Simulation summary

formula; symmetry; case; theory; remark; result
Si(001) 2x1 (rest of the surface covered with Cl); -; reaction GeH3SiH3(g) → GeH3* + SiH3* (dissociative adsorption) at the two atoms of one dimer (bare Si and bare Si), simulation cell of area 2.36 nm²; transition-state theory on r2SCAN+rVV10; "this method missed its lab check on barriers; a lower path may exist"; "log10 k for the surface reaction of the adsorbed reactant (k in s⁻¹, 800 °C) 8.6; log10 k for the surface reaction of the adsorbed reactant (k in s⁻¹, 1000 °C) 9.2"
dissociation of [Au(NH₂OH)(H₂O)]⁺ into [Au(NH₂OH)(OH)] and H⁺ in aqueous solution; -; ligand, in any protonation state: hydroxylamine; ωB97M-V/C-PCM//B3LYP-D4 with no outer waters and a literature proton hydration energy; the same calculation in ωB97M-V/SMD missed its lab check; negative base-10 logarithm of the acid dissociation constant at 25 °C 1.0
a free-standing (001) film of 6 cation layers cut from tetragonal (P42/nmc) Hf0.5Zr0.5O2; -; indexed on a 3.6 × 3.6 × 5.2 Å cell, Hf and Zr in alternate planes, with 4 H2O taken up on each face per 26 Å² cell; r2SCAN on r2SCAN+rVV10 geometries; "not checked against measurements; it may have no barrier to the lower form; some molecules are loosely bound and turn easily; sensitive to the arrangement of H; only metastable"; magnitude of the vacuum potential step across the slab 0.08 eV
InP; -; bismuth substituting for indium (Bi_In), spin-polarized, total moment 1 μB at charge state +1 and 0 μB at charge state 0; r2SCAN + one-dimensional multiphonon theory with HSE06 coupling; "other routes probably dominate; such values missed their lab check badly, and real capture can be far faster"; "electron trapping cross-section at 300 K, direct multiphonon mechanism, trap charge +1 before capture 2.6e-16 cm²; direct NMP hole capture cross section, 300 K, charge state 0 1.2e-21 cm²"
GaN; F4̄3m, #216; tensile axis ∥ [100], all other σij = 0; r2SCAN meta-GGA; -; "Ga-N bond length (most elongated bond of this type) under a tensile strain of 0% 1.950 Å; Ga-N bond length (most elongated bond of this type) under a tensile strain of 1% 1.953 Å; Ga-N bond length (most elongated bond of this type) under a tensile strain of 2.5% 1.956 Å; Ga-N bond length (most elongated bond of this type) under a tensile strain of 5% 1.963 Å; Ga-N bond length (most elongated bond of this type) under a tensile strain of 7.5% 1.971 Å; Ga-N bond length (most elongated bond of this type) under a tensile strain of 10% 1.981 Å"
interstitial C near SiO₂ on the (0001)/(000-1) faces of 4H-SiC, model 3; -; 0.6 Å into the amorphous SiO2 from interface 2, the C face, (000-1), of 4H-SiC against SiO2, bonded to 1 C + 1 O at charge +2, bonded to 1 C + 1 H + 1 O + 1 Si at charge -2, Fermi level at the VBM of 4H-SiC, against graphite; HSE06 hybrid DFT; "one site in one model; includes a wider rearrangement of the stack; the defect moves or rebonds away from this site; not checked against measurements"; formation energy (q = -2) 8.40 eV
β-Si₃N₄; -; magnesium-titanium pair (Mg_Si–Ti_Si), minimum-energy configuration at every charge state; r2SCAN meta-GGA; not checked against measurements; "relaxation volume ΔV_rel of the -2 charge state, Fermi energy at the valence band edge 17.1 Å^3; relaxation volume for q = -2, EF at the CBM 12.5 Å^3; gradient of formation energy against tensile biaxial strain, (001) plane, charge -2, p-type limit (EF at VBM) -316 meV/%; rate of change of the formation energy with uniaxial-stress tensile strain along [100], q = -2, Fermi energy at the valence band edge, lowest value over orientations -112 meV/%; max. dE_f/dε over orientations (uniaxial stress ∥ [100], tensile ε > 0, q = -2, EF = E_VBM) -63 meV/%"
(101) surface of α-cristobalite SiO₂ with a single-silanol density of 4.9 nm⁻²; -; "C atom (in C4H11N2Sb; bonded to 3 H and N; C-N 1.47 Å; one of 2 alike) of the adsorbed product of the step O-Sb(NMe2)2* + H → O-Sb(NMe2)(NMeCH2)* + H2 (earlier: Sb(NMe2)3 binds at O-H and loses NMe2 as HNMe2), coverage = 0.61/nm2"; PBEsol ΔSCF on r2SCAN+rVV10 geometries; "not checked against measurements; the product may have lower forms; less sure, as electrons probably drifted into a level that the hole pulls down"; core-level C 1s binding-energy shift (relative to C bonded to 3 H and N in gaseous Sb(NMe2)3) 0.39 eV
rhombohedral LaAlO3; R-3c; Mg on Al's site next to interstitial H, charge 0, C1 symmetry, local vibrational mode: the 4th highest of 4, mostly of atoms other than the defect's H and Mg; r2SCAN meta-GGA; "its lab check passed, but had no case like this; may depend on the cell's size and k-points; may lie within the host's longitudinal optical band"; "wave number within the harmonic approximation 786 cm^-1; harmonic wavenumber ν̃ of the ²⁶Mg-labelled defect (²⁶Mg replacing ²⁴Mg) 785 cm^-1"
elementary step CHC(O)CO* + * → CHC(C)O* + O* on Ir(100); -; -; r2SCAN+rVV10//rev-vdW-DF2; not checked against measurements; ΔE_rxn (species adsorbed separately) -0.07 eV
Ta₂N; P3̄1m, #162; helium diffusing interstitially, along the fastest diffusion direction, in the (001) plane; PBEsol + harmonic transition-state theory on rescaled r2SCAN geometries and vibrations; "not checked against measurements; most of the impurity would be trapped at vacancies, so a measured diffusivity would be lower; reaching this path from the most stable site may cost more"; "log10 of the diffusion coefficient in m²/s at 100 °C -10.0; log10 of the diffusion coefficient in m²/s at 400 °C -8.6; log10 of the diffusion coefficient in m²/s at 800 °C -7.9; Arrhenius activation energy Ea of diffusion at 400 °C 0.23 eV; log10 of the diffusion pre-exponential factor D0 (m²/s) at 400 °C -6.9"
4H-SiC; -; titanium-carbon pair (Ti_Si–Cᵢ), 4H polytype, charge -1, spin 1/2, on the quasi-cubic site of Si, about Cs symmetry, nucleus: Ti with 5 C at 1.91 to 2.09 Å, part of the defect, 1.91 Å from the atom with the most spin; r2SCAN on HSE06 geometries; "transition-metal guests' couplings missed their lab check; much of the isotropic part may be the PAW potential's error; the orbital term is left out, and may be large; in a test radical the isotropic part was over 25% off the all-electron value"; ⁴⁷Ti Fermi contact term a_iso 3.57 MHz
gaseous Ru(EtCp)(CO); -; name: carbonyl(ethylcyclopentadienyl)ruthenium; G0W0@ωB97X-D3(BJ)//ωB97X-D3(BJ); not checked against measurements; "binding energy of the occupied level numbered 7 from the HOMO, degenerate sets counted once 9.5 eV; binding energy of the occupied level numbered 8 from the HOMO, degenerate sets counted once 10.2 eV; binding energy of the occupied level numbered 9 from the HOMO, degenerate sets counted once 12.4 eV; binding energy of the occupied level numbered 10 from the HOMO, degenerate sets counted once 13.3 eV; binding energy of the occupied level numbered 11 from the HOMO, degenerate sets counted once 13.7 eV; binding energy of the occupied level numbered 12 from the HOMO, degenerate sets counted once 14.1 eV"
SiH₂CH₃ on Si-terminated tetragonal MoSi₂(112) with 16.9 preadsorbed Si atoms/nm²; -; A = 1.24 nm²; rev-vdW-DF2; "this method missed its lab check on clean surfaces; the surface itself rearranges; the layer rearranges into a lower form than its reference"; "ΔE_form with CH₄, SiH₄ and H₂ gases as the energy reference -0.61 eV; coverage-induced change in adsorption energy from the clean surface (positive if weaker) 0.02 eV"
Nb; Im3̄m, #229; He interstitial at the 1/2⟨111⟩ screw dislocation, b = 1/2⟨111⟩, line direction ⟨111⟩, defect spacing of 8.5 Å along the line; GGA-PBEsol; "the same calculation in r2SCAN missed its lab check in other metals; only the best place tried, as it's hardly bound or is repelled"; dislocation binding energy Eb (Eb > 0 means attraction) -0.01 eV
Hf₀.₅Zr₀.₅O₂, orthorhombic Pbca, antipolar, V_O site fraction 3.12%, uncompensated; -; in-plane lattice fixed to the polar phase's (111) plane at +2% biaxial strain, most stable orientation of this phase, one Hf₁₆Zr₁₆O₆₂ special quasirandom structure; HSE06 on r2SCAN+rVV10 geometries; not checked against measurements; computed electronic band gap (counting any defect levels) 2.37 eV
gaseous CoHCl2; -; name: dichlorohydridocobalt; binary-encounter-Bethe (BEB) theory on G0W0 levels//ωB97X-D3(BJ); not checked against measurements; "peak total electron-impact ionisation cross-section 10.1 Å²; electron energy at the peak of the ionisation cross section 82 eV"
H₃O⁺-assisted HF scission of the B–N bond in B(NH₂)₂–NHB(NH₂)₂ in water (boron nitride cluster model); -; reactants plus 3 explicit H2O, preformed etchant complex conc. 1 M, associative mechanism; PBE0-D3(BJ)/SMD//B3LYP-D4; this method missed its lab check; "relative Gibbs energy of intermediate 4 (adduct, 25 °C, separated reactants taken as zero) -80.5 kJ mol⁻¹; free energy of TS5 (B-N bond breaking) at 25 °C with respect to the separated reactants -24.6 kJ mol⁻¹; Gibbs free energy of the product complex relative to the separated reactants at 25 °C -137.5 kJ mol⁻¹"
amorphous 3:1:1 indium-gallium-zinc oxide; -; "In atom (with a share of the trapped electrons; neighbours O at 2.14, 2.16, 2.24 and 2.30 Å; nearest metal In at 2.91 Å; 1.85 Å from the defect) at an O vacancy with one H 3.4 Å away (charge -1; as H on metal; the missing O was bonded to 2 In, 1 Ga and 1 Zn; the metals nearest to the vacant site are In at 1.9 Å, In at 1.9 Å, In at 2.5 Å, Zn at 2.5 Å and Ga at 3.3 Å)"; HSE06 ΔSCF on r2SCAN geometries; "not checked against measurements; a learned potential made the glass; metals trap two of the electrons, and in HSE06 such forms are almost never as stable as charge +1; without the cell's charged background, about 0.2 eV higher per unit of positive charge"; XPS chemical shift ΔEb of the In 3d level relative to its mean in the defect-free film -0.29 eV
Al₂O₃(0001) (α phase, hydroxylated, terminal OH: 5.1 nm⁻², bridging OH: 5.1 nm⁻²); -; "F atom (bonded to Al of the surface; accepting an H bond from O) of reacted HF (split into F (on Al) and H2O (with OH from the slab, with no bond to the surface)), coverage = 0.73/nm2"; r2SCAN on r2SCAN+rVV10 geometries; other products may be lower; "atoms-in-molecules (AIM) charge on F in the ground state -0.86 e; QTAIM charge of F in the presence of the core hole, including the hole's charge 0.00 e; extra electrons in the adsorbate's Bader volumes with the core hole relative to the ground state (overestimate of charge transfer) 0.14"
the aqueous cleavage of the Sn-O bond of Sn(OH)3-OSn(OH)3 (a cluster model of SnO2) by HF with H3O⁺; -; 3 further explicit waters, etchant at 1 mol/L, its parts already together, an alternative to the lowest path found, a path on which the metal first binds the new group; LC-ωPBE-D3(BJ)/SMD//B3LYP-D4; "this method missed its lab check; the metal has fewer neighbors than in many solids, so may react far more easily than its film; the metal may hold too few waters; ωB97M-V's barriers on metals are below measured ones; forms with a further bridge, which can be much lower, were left out"; Gibbs free energy of activation ΔG‡ at 25 °C for the greatest climb from the reactants or any previously reached minimum 45.1 kJ mol⁻¹
intermediate in the gas-phase ligand-exchange reaction Mo(CH₂CHCH₂)₄ + AlH₃ → MoH(CH₂CHCH₂)₃ + AlH₂(CH₂CHCH₂); -; S = 0, new bonds formed and old bonds not yet broken; r2SCAN-D4//ωB97X-D3(BJ); not checked against measurements; relative enthalpy at 298 K (vs. separated reactants) -83.2 kJ mol⁻¹
BaTiO₃/CaTiO₃ superlattice (perovskite structure, (110) orientation); -; alternating 1 and 1 cation planes, zero stress; HSE06 on r2SCAN+rVV10 geometries; "not checked against measurements; functionals give different forms of the perovskite cell"; excess energy over a mechanical mixture of 0.5 perovskite BaTiO₃ and 0.5 perovskite CaTiO₃ 122.0 meV per formula unit
amorphous 1:4:1 indium-gallium-zinc oxide; -; "O atom (bonded to 1 In, 2 Ga and 1 Zn; to 1 In and 2 Ga without the defect; 3.96 Å from the defect) at an O vacancy holding two H (charge +2; as one H on metal and a hydroxyl; the missing O was bonded to 2 Ga and 1 Zn; nearest metals Ga at 1.8 Å, Ga at 1.9 Å, Zn at 2.6 Å, Ga at 2.9 Å and Ga at 3.7 Å)"; HSE06 on r2SCAN geometries; "such values missed their lab check; a learned potential made the glass"; C_Q (e²qQ/h) of ¹⁷O 1.96 MHz